First-principles data

hybrid DFT (HSE06) gives YPaBr8 (space group P2/c) a calculated E_g^dir of 3.38 eV.
When AgAlTe2 (I-42d) is measured, the band gap is 2.27 eV and the band gap is 2.27 eV (chalcopyrite, direct). HSEsol predicts that AgAlTe₂ (space group #122) has a calculated E_g^dir of 2.09 eV, a bandgap calculated with spin–orbit coupling (SOC) of 1.89 eV, a crystallographic density D_x of 5.43 g/cc and a decomposition energy ΔE_d (compound minus competing phases) of -61 meV per atom.
Experiment gives Li2PbGeS4 (I-42m) a density of 4.244 g/cm³ (tetragonal, 173 K, calculated from X-ray cell). hybrid DFT (HSE06) gives Li₂PbGeS₄ (space group #121) a calculated E_g^dir of 3.10 eV, a crystallographic density D_x of 4.21 g/cc and a decomposition energy ΔE_d (compound minus competing phases) of -10 meV per atom.
hybrid DFT (HSE06) gives Al₃B₂P₄O₁₆(PO₄) (space group #82) a calculated E_g^dir of 8.11 eV.
hybrid DFT (HSE06) predicts that CsRb₂YBr₆ (space group #4) has a calculated E_g^dir of 5.86 eV.
hybrid DFT (HSE06) gives Ge₂W₅As₂Te₁₀ (space group #156) a calculated E_g^dir of 1.31 eV.
hybrid DFT (HSE06) predicts that LiPF6 (space group P42nm) has a calculated E_g^dir of 10.56 eV.
DFT (PBEsol) gives Cs₂BF₃(BF₄)₂ (space group #5) a calculated E_g^dir of 7.40 eV.